First-principles data

| Crystal | Symmetry | Method | Result |
|---|---|---|---|
| Ga3Ir2Ti3 | P-62m | MACE-MPA-0 (machine-learned potential) | second-order elastic constant C44 64.88 GPa; Poisson's ratio (Hill) 0.320; polycrystalline longitudinal sound velocity 4.608 km/s; aggregate shear-wave velocity VS 2.373 km/s; Debye temperature from elastic constants 315.9 K |
| Ga2B2As3Sb | R3m | LDA | second-order elastic constant C44 54.68 GPa; Poisson's ratio (Hill) 0.219; empirically estimated Vickers hardness 9.558 GPa; polycrystalline longitudinal sound velocity 5.586 km/s; aggregate shear-wave velocity VS 3.352 km/s; Debye temperature from elastic constants 415.9 K |
| Sc3Ru2Cu | P4/mmm | PET-MAD-S 1.6 (machine-learned potential) | second-order elastic constant C44 43.99 GPa; Poisson's ratio (Hill) 0.288; polycrystalline longitudinal sound velocity 5.218 km/s; aggregate shear-wave velocity VS 2.847 km/s; Debye temperature from elastic constants 370.8 K |
| Zn2SrBaGe2 | P-3m1 | MACE-MPA-0 (machine-learned potential) | second-order elastic constant C44 25.35 GPa; Poisson's ratio (Hill) 0.258; polycrystalline longitudinal sound velocity 3.892 km/s; aggregate shear-wave velocity VS 2.223 km/s; Debye temperature from elastic constants 245.7 K |
| HfGa2MgO6 | R3 | MACE-MPA-0 (machine-learned potential) | second-order elastic constant C44 61.82 GPa; Poisson's ratio (Hill) 0.307; polycrystalline longitudinal sound velocity 6.132 km/s; aggregate shear-wave velocity VS 3.237 km/s; Debye temperature from elastic constants 486.9 K |
| ZnPdZr4 | P4/mmm | PET-OMat-S (machine-learned potential) | second-order elastic constant C44 59.78 GPa; Poisson's ratio (Hill) 0.342; polycrystalline longitudinal sound velocity 4.540 km/s; aggregate shear-wave velocity VS 2.223 km/s; Debye temperature from elastic constants 271.9 K |
| Al2Ga2InAs5 | I-4m2 | SevenNet-0 (machine-learned potential) | second-order elastic constant C44 29.26 GPa; Poisson's ratio (Hill) 0.302; empirically estimated Vickers hardness 3.868 GPa; polycrystalline longitudinal sound velocity 4.442 km/s; aggregate shear-wave velocity VS 2.364 km/s; Debye temperature from elastic constants 269.9 K |
| Ag3NbMg2 | P4/mmm | MACE-MPA-0 (machine-learned potential) | second-order elastic constant C44 53.91 GPa; Poisson's ratio (Hill) 0.334; polycrystalline longitudinal sound velocity 4.011 km/s; aggregate shear-wave velocity VS 2.002 km/s; Debye temperature from elastic constants 255.2 K |
| Mo3TiN4 | P-3m1 | MACE-MPA-0 (machine-learned potential) | second-order elastic constant C44 160.4 GPa; Poisson's ratio (Hill) 0.301; polycrystalline longitudinal sound velocity 8.819 km/s; aggregate shear-wave velocity VS 4.703 km/s; Debye temperature from elastic constants 727.4 K |
| Ga3Al2As4Sb | R3m | PET-OMAD-S (machine-learned potential) | second-order elastic constant C44 30.25 GPa; Poisson's ratio (Hill) 0.261; empirically estimated Vickers hardness 5.168 GPa; polycrystalline longitudinal sound velocity 4.713 km/s; aggregate shear-wave velocity VS 2.682 km/s; Debye temperature from elastic constants 308.2 K |
| Pt3Ti5 | P-4m2 | EAM (force field) | second-order elastic constant C44 19.34 GPa; Poisson's ratio (Hill) 0.399; polycrystalline longitudinal sound velocity 4.395 km/s; aggregate shear-wave velocity VS 1.803 km/s; Debye temperature from elastic constants 237.3 K |
| KRb4H5 | R-3m | PET-OMAD-S (machine-learned potential) | second-order elastic constant C44 10.16 GPa; Poisson's ratio (Hill) 0.231; polycrystalline longitudinal sound velocity 3.213 km/s; aggregate shear-wave velocity VS 1.900 km/s; Debye temperature from elastic constants 213.3 K |